PBE+D3(BJ) predicts that a freestanding sheet of CdGeI$_4$ (Pm) (2 monolayers) has an electron affinity of 3.98 eV.
In experiments on TiSi2 (Fddd), the work function is 3.95 eV. LDA gives C54 TiSi$_2$(001) (Fddd) (film thickness 10.7 Å) a work function of 3.96 eV.